Simulation summary

compound, space group, system, functional, remark, conduction-band effective mass [m_e]
MgHfO3, "P4mm, tetragonal", -, PBE, -, 0.41
KHfPBr2, "P-6m2, hexagonal", -, PBE, -, 1.18
Rb2AgSb, "Cmcm, orthorhombic", "biaxially strained by +1.6% in the (100) plane, cell otherwise fixed", PBEsol, -, 0.26
Hf3ZrO8, P1, +1.5% biaxial strain in the (001) plane, PBE, doubtful, 2.18
KCuZrS3, Cmcm, "+2% biaxial strain in the (100) plane, other dimensions held", PBE, doubtful, 0.75
ordered Mg0.5Zn0.5O, "C2/m, monoclinic", under uniaxial strain of -3.6% in the [100] direction, PBEsol, -, 0.28
GaAl2B3N6, Cm, "+1.5% uniaxial strain along [010], other dimensions held", PBE+D3(BJ), -, 0.58
ZrTiN2O, "Cc, monoclinic", biaxially strained by -2% in the (001) plane, r²SCAN, -, 1.18
MgCdZn4S6, R3m, -, LDA, -, 0.17
ordered ZnS0.6Se0.4, "Cm, monoclinic", -, r²SCAN, -, 0.18
GaAlAs2, P3m1, -, PBE, -, 0.07
CSi3O8, P3, -, PBE, -, 0.57
ordered Sn0.25Ge0.5Si0.25O2, "Pmmm, orthorhombic", "ε = +2% along [010], all other strain components zero", PBE, -, 0.21
La2LuAlO6, P-6m2, -, r²SCAN, -, 0.45
ZnPb2O3, "P4/nmm, tetragonal", -, vdW-DF2, -, 0.43
BiSbSeTe2, "Cm, monoclinic", biaxially strained by +1% in the (001) plane, PBE+D3(BJ), doubtful: the gap is so narrow that the bands may be inverted, 0.10
Ga2Al2SiO8, C2/m, -0.8% biaxial strain in the (001) plane, PBE, -, 0.37
K2HgF2Cl2, I4/mmm, -, vdW-DF2, -, 0.61
ordered NaTa0.5Nb0.5O3, "C2, monoclinic", -, PBE, doubtful, 2.48
ordered K0.25Cs0.75Br0.25I0.25Cl0.5, "P4/mmm, tetragonal", under +4.5% shear between [001] and [100], LDA, -, 0.44
ordered PbZr0.5Ti0.5O3, "I4/m, tetragonal", -, PBEsol, doubtful, 0.78
W2MoO9, "Cmmm, orthorhombic", under +3.38% shear between [001] and [100], PBEsol, doubtful: the gap is so narrow that the bands may be inverted, 0.22
Ag2YInTe4, "I-4, tetragonal", -, LDA, doubtful, 0.19
Pb3SnTi2O9, "Cm, monoclinic", under uniaxial strain of +0.5% in the [010] direction, r²SCAN+SOC, doubtful, 1.49
Sc2Ge2Se5, -, "sheet, -1% biaxial strain in its plane", LDA, doubtful, 0.17
ordered In0.5Ga0.5S0.5Se0.5, -, "2D sheet, both in-plane lattice constants changed by -1%", PBEsol, -, 0.20
ordered CsTa0.5Nb0.5O3, "P4/mmm, tetragonal", -, LDA, -, 0.40
AlBN2, P3m1, -1% biaxial strain in the (0001) plane, PBE, -, 0.50
ordered In0.625Ga0.375N, "Cmm2, orthorhombic", -, PBEsol, doubtful: the gap is so narrow that the bands may be inverted, 0.03
KCaCO3F, P-6m2, "+2% biaxial strain in the (0001) plane, other dimensions held", vdW-DF-cx, -, 0.60
SrIn2Se4, "Cccm, orthorhombic", -, vdW-DF-cx, -, 0.20
WMoS2Te2, Cm, +0.75% biaxial strain in the (100) plane, LDA, -, 0.52